Simulation summary

We ran r²SCAN+rVV10 on Sc3Ag4Ge2 [P31m] and found that its density of electronic states g(E) within roughly 0.4 eV on either side of the Fermi level is 0.440 states/eV per atom. We ran LDA on Cd substituting for Cu (Cd_Cu) in copper germanium sulphide (Cu2GeS3) [Imm2] (substitution level 1/10) and found that its density of electronic states g(E) within roughly 0.4 eV on either side of the Fermi level is 0.135 states/eV per atom. We ran SevenNet-l3i5 (machine-learned potential) on Ta4Nb2Al7 [R3m] and found that its VRH shear modulus G is 55.86 GPa, its aggregate Young's modulus Y (VRH) is 150.1 GPa, its highest phonon frequency at q = 0 for the cell used in the calculation is 596.5 cm⁻¹, its ΔH_mix relative to Ta6Al7 (R-3m) and Nb6Al7 (R-3m) is -5.044 meV/atom, its VRH Poisson's ratio is 0.344 and its isotropic aggregate VP is 5.249 km/s. When a (1 0 0)-oriented surface of Zr4NiGe [I422] (6.5 Å thick) is calculated with HSEsol, the WF is 2.94 eV. We ran PBEsol+DMFT on a neutral missing Ni atom (V_Ni) in Zr4NiSn [P4/mcc] (24-atom host supercell) and found that its highest long-lived on-site d-electron moment in the paramagnetic (PM) phase is 0.057 Bohr magnetons and its maximum equal-time d-shell moment is 1.058 Bohr magnetons. When a (11-20)-oriented surface of In4GaAs3Sb2 [R3m] (6.6 Å thick) is calculated with r2SCAN, the E_vac − E_CBM is 4.43 eV. When the (100) surface of SrFeCoSi2 [I-4m2] (11.9 Å film) is calculated with r2SCAN (remark: doubtful), the WF is 3.87 eV. We ran r2SCAN on La substituting for Sr (La_Sr) in distrontium copper trioxide (Sr2CuO3) [Immm] (substitution level 1/10) and found that its density of electronic states g(E) within roughly 0.4 eV on either side of the Fermi level is 0.170 states/eV per atom. We ran AM05 on Sb substituting for Sn (Sb_Sn) (next to 3 Ni and 3 Pd) in PdAuNiSn2 [P3m1] (substitution level 1/12) and found that its density of electronic states g(E) within roughly 0.4 eV on either side of the Fermi level is 0.394 states/eV per atom. When In substituting for Cd (In_Cd) in stannite Cu2CdSnTe4 (substitution level 1/4) is calculated with HSE06 (remark: doubtful: it includes the strain energy of another functional's geometry), the substitutional energy is 0.76 eV. When neutral S on the Te site (S_Te) (site 1 of 4) in MgHg4STe4 [Imm2] (relative to the pure elements, supercell of 50 atoms) is calculated with HSE06 (remark: doubtful: it includes the strain energy of another functional's geometry), the defect formation energy is 0.23 eV. When Li substituting for S (site 1 of 3) in ZrS3 [P21/m] (1 in 24) is calculated with rVV10, the substitutional energy is -0.69 eV. When Sb substituting for S in SO3 [P21/c] (12.5% Sb) is calculated with DD-RSH-CAM, the theoretical E_LUMO − E_HOMO is 6.606 eV, the net spin magnetisation per cell is 1 Bohr magnetons and the largest atomic spin magnetic moment is 0.832 Bohr magnetons. When Pb substituting for Ir in LaIrSiN [P4/nmm] (1 in 8) is calculated with PBEsol, the substitutional energy is 4.65 eV. We ran MS-PBEl on Br substituting for B (site 2 of 3) in YB4 [P4/mbm] (3.12% Br) and found that its density of electronic states g(E) within roughly 0.4 eV on either side of the Fermi level is 0.154 states/eV per atom. We ran HSE12s on ScZrFeSiGe [Cm] and found that its theoretical Eg is 0.00 eV. When a (0 1 0)-oriented surface of BaPtAuBi2 [P21/m] (9.8 Å thick) is calculated with r²SCAN+SOC, the WF is 3.65 eV. We ran r2SCAN on a (11-20)-oriented surface of PdNi3GeSi [P3m1] (7.9 Å thick) and found that its WF is 4.96 eV. We ran SevenNet-l3i5 (machine-learned potential) on NiAuSn2 [Pmmn] and found that its compression modulus is 82 GPa. As measured, undoped CdSnO3 (ilmenite, R-3) has a band gap of 3.07 eV. When Fe substituting for Sn (Fe_Sn) in ilmenite cadmium metastannate (substitution level 1/8) is calculated with DD-RSH-CAM (remark: doubtful), the theoretical largest eigenvalue gap in the neighborhood of the Fermi level is 2.268 eV. When a neutral missing Ti atom (V_Ti) (site 3 of 3) in Ti5In6 [Immm] (33-atom host supercell) is calculated with HSE06, the density of electronic states g(E) within roughly 0.4 eV on either side of the Fermi level is 0.525 states/eV per atom. When a (1 0 0)-oriented surface of Hf2WGa2 [P4/mbm] (6.9 Å thick) is calculated with r2SCAN, the surface energy is 2.50 J/m². When Ti2NiP [P21/m] is calculated with MACE-MPA-0 (machine-learned potential), the VRH shear modulus G is 67.11 GPa, the aggregate Young's modulus Y (VRH) is 175.9 GPa, the VRH Poisson's ratio is 0.311, the isotropic aggregate VP is 6.618 km/s, the vt (polycrystal) is 3.468 km/s and the θD from the mean sound velocity is 481.6 K. When neutral Ge on the Ru site (Ge_Ru) in Ca2RuNiGe2 [P-4m2] (relative to the pure elements, supercell of 24 atoms) is calculated with PBEsol, the defect formation energy is 0.43 eV. When LuGaO3 [R-3c] is calculated with DD-r²SCANH, the theoretical Eg is 6.73 eV. We ran PBEsol on a (100) film of Ca4GeS5 (ca. 9 Å thick, in the ordered crystal's own setting, outermost Ca sites occupied by Cd) and found that its theoretical lowest direct band-gap energy E_dir is 1.774 eV. We ran PBEsol on hafnium diantimonide (HfSb2) [P4/nmm] (remark: doubtful) and found that its density of electronic states g(E) within roughly 0.4 eV on either side of the Fermi level is 0.352 states/eV per atom. When the (111) surface of Sr2Ca6Ir [Fm-3m] (6.5 Å film) is calculated with r2SCAN (remark: doubtful), the density of electronic states g(E) within roughly 0.2 eV on either side of the Fermi level is 0.877 states/eV per atom. When a (0 0 1)-oriented surface of MgLa2 [Cmcm] (5.7 Å thick) is calculated with PBEsol (remark: doubtful: the cells may differ in a second way, such as a distortion that only some of them made, so their differences needn't come from the stated change), the WF is 3.29 eV. We ran HISS on neutral B in an interstitial position (B_i) in Ba6AgN [R-3] (32-atom host supercell) and found that its density of electronic states g(E) within roughly 0.4 eV on either side of the Fermi level is 0.864 states/eV per atom. Measurements on undoped MgSiN2 (Pna21) find a band gap of 5.6 eV (X-ray emission and absorption). When Be substituting for Mg (Be_Mg) in beta-NaFeO2-type magnesium silicon nitride (substitution level 1/8) is calculated with TPSSh, the theoretical largest eigenvalue gap in the neighborhood of the Fermi level is 5.094 eV and the theoretical E_LUMO − E_HOMO is 5.094 eV. When Cu substituting for Ir (Cu_Ir) in Mo2Ir3Rh3 [P-6m2] (substitution level 1/9) is calculated with HISS, the density of electronic states g(E) within roughly 0.4 eV on either side of the Fermi level is 0.539 states/eV per atom.